Within ωB97M-V//ωB97X-D3(BJ), the MoO(NH2)2⁻ + O dissociation channel of electron attachment to an isolated MoO2(NH2)2 molecule (remark: not checked against measurements) is found to have a thermochemical threshold energy at 0 K of 5.54 eV.

Within HSE06 hybrid DFT, O_i-Sn_Si in alpha-quartz SiO2 [P3221, no. 154] (charge +1, spin 1/2, about C1 symmetry, nucleus: O with 1 O at 1.32 Å and 1 Sn at 2.20 Å, part of the defect and with the most spin) is found to have a net p spin on the atom (in its PAW sphere) of 0.483 electrons.

Within ωB97M-V//ωB97X-D3(BJ), the gas-phase dissociation Al(MeCp)Me → Al(MeCp) + CH3 (remark: not checked against measurements) is found to have a bond dissociation energy at 0 K of 0.96 eV.

Within r²SCAN+rVV10, polar o-HfO2 with 3.12% of the cations replaced by Mg and 1.56% of the O sites left vacant as compensation ((001) film, biaxial strain ε = +1%, one quasi-random cation arrangement in a Hf31MgO63 cell) is found to have an effective coordination number of Mg of 5.4, a mean bond length of Mg of 2.105 Å, an effective coordination number of Hf of 6.7, a mean bond length of Hf of 2.135 Å, an effective coordination number of O of 3.4 and a mean bond length of O of 2.134 Å.

Within r²SCAN on HSE06 geometries, Ti_i in baddeleyite-type HfO2 (charge +1, spin 1/2, about Ci symmetry, nucleus: Hf with 7 O at 2.03 to 2.24 Å, 3.3 Å from the atom with the most spin, mean of 2 alike) is found to have a net spin on the atom (in its Voronoi cell) of 0.001 electrons.

H_i in sinoite (Si2N2O) (charge 0, spin 1/2, about Cs symmetry, nucleus: O with 2 Si at 1.62 Å, 2.44 Å from the atom with the most spin) was studied in HSE06 hybrid DFT (remark: this charge is never the stable one), where its isotropic ¹⁷O hyperfine coupling a equals -16.0 MHz, its axial ¹⁷O hyperfine coupling b (A∥ = a + 2b) equals -3.59 MHz, its quadrupole coupling eQVzz/h of ¹⁷O equals -5.41 MHz, its field-gradient asymmetry η equals 0.04, its net spin on the atom (in its Voronoi cell) equals 0.020 electrons and its net s spin on the atom (in its PAW sphere) equals 0.002 electrons.

An O atom (neighbours Ga at 1.84 Å (which has 3 O), Ga at 1.87 Å (4 O), Zn at 1.91 Å (4 O); 2.87 Å from the defect) at an O vacancy (charge +1; the missing O was bonded to 2 Ga and 1 Zn; nearest metals Ga at 1.7 Å, Ga at 1.8 Å, Zn at 2.2 Å, Zn at 3.0 Å and Ga at 3.0 Å) in amorphous Ga-Zn-O with Ga:Zn = 2:1 was studied in LAK on r²SCAN geometries (remark: not checked against measurements; a learned potential made the glass; this form is never the stable one in HSE06), where its isotropic ¹⁷O hyperfine coupling equals -36.0 MHz, its principal ¹⁷O hyperfine value (smallest in size) equals -26.3 MHz, its principal ¹⁷O hyperfine value (middle in size) equals -26.4 MHz and its principal ¹⁷O hyperfine value (largest in size) equals -55.2 MHz.

the OsOCl2⁻ + Cl dissociation channel of electron attachment to an isolated OsOCl3 molecule was studied in r²SCAN-D4//ωB97X-D3(BJ) (remark: not checked against measurements), where its thermochemical threshold energy at 0 K equals 0.58 eV.

A C atom (bonded to 2 H, N and C, and to Zr of the surface) of intact adsorbed Hf(NEtMe)4 on bare monoclinic ZrO2(-111) (coverage 0.75 per nm²) was studied in PBEsol ΔSCF on r²SCAN+rVV10 geometries (remark: not checked against measurements), where its core-level C 1s binding-energy shift (relative to C bonded to 2 H, N and C in gaseous Hf(NEtMe)4) equals -0.16 eV.

A Zn atom (bonded to 4 O; 3.13 Å from the defect) at interstitial H (charge +1; as a hydroxyl; nearest metals Zn at 2.4 Å, Zn at 2.5 Å, In at 2.6 Å, In at 2.7 Å and In at 2.9 Å) in amorphous In-Zn-O with In:Zn = 2:1 was studied in LAK on r²SCAN geometries (remark: such values missed their lab check; a learned potential made the glass), where its quadrupole coupling C_Q of ⁶⁷Zn equals 17.5 MHz.

Within HSE06 hybrid DFT, non-defect O atom near the interface of a-InGaZn4O7 with an a-Al2O3 overlayer (1.9 Å into the amorphous Al2O3 from interface 1, total charge +1, reaction: O-H → H on another O, sought towards the channel's middle) (remark: one path at one site in one model; not checked against measurements) is found to have a forward barrier of 1.60 eV.

Within transition-state theory on rev-vdW-DF2//r²SCAN+rVV10, the reaction Mo(NtBu)2(NMe2)2 → Mo(NtBu)2(NMe2)* + NMe2* (Mo(NtBu)2(NMe2)2 = bis(tert-butylimido)bis(dimethylamido)molybdenum) on clean molybdenum (110) surface (at a gas pressure of 10 Pa, in a 1.54 nm² simulation cell) (remark: this method missed its lab check on sticking probabilities; with estimated vibrations) is found to have a log10 of the rate constant of the reaction from the adsorbed state in s⁻¹ (250 °C) of 7.0.

a Ti vacancy in a stack of amorphous HfO2 and amorphous SiO2 between TiN(001) electrodes with 1.7 more O per nm² (in the electrode's outer plane at interface 1 (with the amorphous HfO2), at a site bonded to 5 N + 1 O, 8.6×10¹³ per cm²) was studied in HSE06 hybrid DFT (remark: one site in one model; a hybrid's energy for a metal is a doubtful reference; not checked against measurements), where its formation energy at the electrode's Fermi level (against hcp Ti) equals 3.63 eV.

Within r²SCAN + Kubo-Greenwood on PBEsol geometries, vacancies created by randomly removing Si atoms in ScSi [Cmcm, no. 63] (c = 6.2/100 per lattice site, or 12% relative to Si sites only, static ions, directional average) (remark: not checked against measurements; run without spin, though such a defect may be magnetic) is found to have a residual resistivity of 124 μΩ cm and a residual resistivity per defect concentration of 20 μΩ cm per % of sites.

Within LAK + Boltzmann transport with a constant mean free path, Sr5Sn3 [I4/mcm] (r2SCAN structure) (remark: the same calculation in r2SCAN missed its lab check; the structure isn't fully relaxed; its Fermi surface is small, so slight doping could change this greatly) is found to have an apparent carrier density from the size of the mean Hall coefficient at 295 K of 0.0607 ×10²² cm⁻³ and a Hall mobility at 295 K per nm of mean free path of 2.97 cm²/(V s).

The initial uptake of MoO2Cl2 after the inhibitor ethanol (100 Pa; a layer with a one-molecule gap in each cell wherever it stays) on bare Mo(110) vs. a-Ta2O5 (4.7 OH/nm²) (p_precursor = 10 Pa) was studied in transition-state theory on r²SCAN+rVV10 (no better than guessing on published processes) (remark: this method missed its lab check on sticking probabilities; first steps on ideal surfaces, not a film's selectivity; one patch of a glass that a learned potential made; the limits are for a further step that takes 1 s or no time; the slab has a lower form; this approach missed its lab check on selectivity; uptake on Mo(110) is rough; uptake on Ta2O5 is rough), where its lower limit of log10 of the uptake rate on Mo(110) over that on Ta2O5 (250 °C) equals 0.0, its lower limit of log10 of the uptake rate on Mo(110) over that on Ta2O5 (400 °C) equals 0.2, its upper limit of log10 of the uptake rate on Mo(110) over that on Ta2O5 (250 °C) equals 1.3 and its upper limit of log10 of the uptake rate on Mo(110) over that on Ta2O5 (400 °C) equals 1.5.

the second transition state in the aqueous cleavage of the Si-C bond of SiF3-CH3 (a cluster model of a low-k organosilicate) by HF2⁻ (1 further explicit water, etchant at 1 mol/L, associative path; at this point: Si-F forms, Si-C breaks and 2 H transfers) was studied in ωB97M-V/SMD//B3LYP-D4, where its Si-C Wiberg bond order (bond to the leaving group) equals 0.43, its intrinsic atomic orbital charge on the central Si equals 1.96 e, its intrinsic atomic orbital charge on the leaving C equals -0.96 e and its Si-F Wiberg bond order (forming bond) equals 0.47.

Within r²SCAN+rVV10, GaEt3 adsorbed on bare α-Al2O3(0001) (coverage 0.73 per nm², reacted: split into GaC4H10 (on Al and O) and C2H5 (on Al), 1 Ga-C bond opened) (remark: not checked against measurements; other products may be lower) is found to have a reactive adsorption energy from the gas (negative if exothermic) of -2.82 eV.

Within LAK on r²SCAN geometries, an O atom (bonded to 3 In and 1 Zn; 3.99 Å from the defect) at interstitial H (charge -1; as H on metal; nearest metals In at 1.9 Å, In at 1.9 Å, In at 2.8 Å, Zn at 3.0 Å and Zn at 3.2 Å) in amorphous In-Ga-Zn oxide (In:Ga:Zn = 5:1:6) (remark: such values missed their lab check; a learned potential made the glass; usually not the lowest form at this charge) is found to have a quadrupole coupling C_Q of ¹⁷O of -1.65 MHz.

Within r2SCAN meta-GGA, a Ga atom (bonded to 4 O; 2.68 Å from the defect) at interstitial H (charge -1; as a hydroxyl; nearest metals Ga at 2.4 Å, Zn at 2.4 Å, Ga at 2.7 Å, Ga at 2.8 Å and Ga at 2.8 Å) in amorphous Ga-Zn-O with Ga:Zn = 1:1 (remark: not checked against measurements; a learned potential made the glass; metals trap two of the electrons, and in HSE06 such forms are almost never as stable as charge +1; includes a lasting rearrangement of the glass; without the cell's charged background, about 0.2 eV higher per unit of positive charge; with the core hole its sign may differ) is found to have an initial-state Ga 1s binding-energy shift (relative to its element's mean in the defect-free film) of -0.12 eV and an initial-state Ga 1s binding-energy shift (relative to the same atom without the defect) of 0.27 eV.

layered hexagonal (held flat) GaN with Sc on 41.7% of the cation sites (clamped to the wurtzite phase's (0001) plane at -1% biaxial strain, one quasi-random Ga28Sc20N48 cell) was studied in DFT-LDA (remark: not checked against measurements), where its energy relative to the wurtzite film equals 306.1 meV per formula unit.

Within transition-state theory on rev-vdW-DF2//r²SCAN+rVV10 (no better than guessing on published processes), the initial uptake of trichloro(cyclopentadienyl)hafnium after the inhibitor butanethiol (100 Pa; a layer with a one-molecule gap in each cell wherever it stays) on bare Cu(111) versus amorphous SiO2 with 4.1 OH per nm² (precursor at 10 Pa) (remark: this method missed its lab check on sticking probabilities; first steps on ideal surfaces, not a film's selectivity; one patch of a glass that a learned potential made; the limits are for a further step that takes 1 s or no time; the slab has a lower form; this approach missed its lab check on selectivity; uptake on SiO2 may be too low) is found to have a lower limit of log10 of the uptake rate on Cu(111) over that on SiO2 (150 °C) of -32.1, a lower limit of log10 of the uptake rate on Cu(111) over that on SiO2 (250 °C) of -26.1, a upper limit of log10 of the uptake rate on Cu(111) over that on SiO2 (150 °C) of -23.1 and a upper limit of log10 of the uptake rate on Cu(111) over that on SiO2 (250 °C) of -18.4.

Within HISS, V_As-Si_Ga in zinc-blende GaAs [F-43m, no. 216] (net spin moment: 1 μB for charge +1, 0 μB for charge 0) (remark: one charge is never the lowest (negative U); such values missed their lab check) is found to have a relaxation energy (charge +1, from the geometry of charge 0) of 0.32 eV, a Huang Rhys factor (charge +1, from the geometry of charge 0) of 18, an effective phonon energy (charge +1, along the +1/0 configuration coordinate) of 17 meV, a relaxation energy (charge 0, from the geometry of charge +1) of 0.40 eV, a Huang Rhys factor (charge 0, from the geometry of charge +1) of 19 and an effective phonon energy (charge 0, along the +1/0 configuration coordinate) of 21 meV.

Within r²SCAN-D4//ωB97X-D3(BJ), the gas-phase dissociative electron attachment e⁻ + NiFCl → NiF + Cl⁻ (remark: not checked against measurements; an electronic state is unsure) is found to have a thermochemical threshold energy at 0 K of 0.95 eV.